First-principles data

Task: estimate the derived from a calculation of effective masses (r2SCAN on HSE06+D3's structure, without spin-orbit coupling) result for In2Te5 in #15.
Answer: largest-to-smallest conduction-band effective mass ratio in the layer plane from r2SCAN 1 and lightest in-plane electron effective mass (r2SCAN) 0.52 m_0